Calculated properties

Sr2CaSnSe4 (P2/m) (at 600 K) was studied in r2SCAN+rVV10, where its frequency ω at which the normalized cumulative κ_L of 100 nm grains reaches 50% equals 56 cm^-1 and its frequency ω at which the normalized cumulative κ_L of 100 nm grains reaches 90% equals 128 cm^-1.
Sr2CuF6 (Cmce) (at 300 K) was studied in r2SCAN, where its frequency ω at which the normalized cumulative κ_L of 100 nm grains reaches 50% equals 76 cm^-1 and its frequency ω at which the normalized cumulative κ_L of 100 nm grains reaches 90% equals 220 cm^-1.
Within r2SCAN, ZrPtGe (F-43m, cubic) (for T = 600 K) is found to have a frequency ω at which the normalized cumulative κ_L of 100 nm grains reaches 50% of 77 cm^-1 and a frequency ω at which the normalized cumulative κ_L of 100 nm grains reaches 90% of 163 cm^-1.
Within r2SCAN, Yb2Ge2O7 (Fd-3m) (at 600 K) is found to have a frequency ω at which the normalized cumulative κ_L of 100 nm grains reaches 50% of 76 cm^-1 and a frequency ω at which the normalized cumulative κ_L of 100 nm grains reaches 90% of 315 cm^-1.